Calculated properties

crystal; system; theory; remark; lower bound on log₁₀(r_TiN(100)/r_SiO2) at 150 °C; upper limit of the base-10 logarithm of the uptake rate on TiN(100) relative to SiO2 at 150 °C
bare TiN(100) vs. amorphous SiO2 (4.1 OH nm⁻²); "initial uptake of (2,4-dimethylpentadienyl)(ethylcyclopentadienyl)ruthenium after the inhibitor acetic acid (100 Pa; a layer with a one-molecule gap in each cell wherever it stays), precursor gas at 10 Pa"; transition-state theory on optB88-vdW//r2SCAN+rVV10 (no better than guessing on published processes); "r2SCAN+rVV10 missed its lab check on sticking probabilities; first steps on ideal surfaces, not a film's selectivity; one patch of a glass that a learned potential made; the limits are for a further step that takes 1 s or no time; the slab has a lower form; this approach missed its lab check on selectivity; uptake on SiO2 may be too low; uptake on TiN(100) is rough"; -17.8; 9.1